With rev-vdW-DF2, we obtain for SiMe2Cl2 adsorbed on bare C54-TiSi2(001) (coverage 0.64 per nm², intact) (remark: the thin slab distorts; the surface is metastable, as it has a lower form; at best metastable, as a reacted form is lower in r2SCAN+rVV10) a shortest Cl_ads–Ti_surf bond distance of 2.73 angstrom.

Calculations on AlMe2Cl adsorbed on bare TiC(100) (coverage 0.82 per nm², intact) with rev-vdW-DF2 yield a shortest Cl_ads–Ti_surf bond distance of 2.63 angstrom.

With r2SCAN+rVV10, we obtain for SiH2Cl2 adsorbed on hydroxylated anatase TiO2(001), with 4.7 terminal OH per nm² (coverage 0.78 per nm², intact) (remark: partly dissociated, with a bond stretched by over 18%; the real surface's reconstruction is left out) a shortest Cl_ads–Ti_surf bond distance of 2.43 angstrom, a shortest H_ads–Ti_surf bond distance of 2.11 angstrom, a shortest Si_ads–O_surf bond distance of 1.65 angstrom, a shortest H-bond distance r(H···Cl), surface O-H donor of 2.50 angstrom, a largest change in silicon-chlorine bond length on adsorption of 0.471 angstrom and a largest change in silicon-hydrogen bond length on adsorption of 0.070 angstrom.

Calculations on TiCpCl3 adsorbed on N/Ti-terminated TiN(100) with rev-vdW-DF2 yield a smallest bond length between Cl of the adsorbate and Ti of the surface of 2.60 angstrom, a longest Ti-C bond length in the adsorbate of 2.38 angstrom, a r_max(C–C), adsorbate-internal bonds of 1.43 angstrom and a longest Ti-Cl bond length in the adsorbate of 2.39 angstrom.

Calculations on TiCl4 on clean tetragonal SrTiO3(001) with an outermost TiO2 layer (adsorbed without dissociation, 0.83/nm²) with r2SCAN+rVV10 (remark: partly dissociated, with a bond stretched by over 18%; the real surface's reconstruction is left out; at best metastable, as a reacted form is lower in r2SCAN+rVV10; a bond of the surface opens) yield a shortest Cl_ads–Ti_surf bond distance of 2.34 angstrom, a shortest Ti_ads–O_surf bond distance of 1.75 angstrom and a largest change in titanium-chlorine bond length on adsorption of 0.537 angstrom.

With vdW-DF2, we obtain for BCl3 adsorbed on the bare (0001) facet of Ti (adsorbed without dissociation, 0.84/nm²) (remark: at best metastable, as a reacted form is lower in r2SCAN+rVV10) a shortest Cl_ads–Ti_surf bond distance of 2.55 angstrom.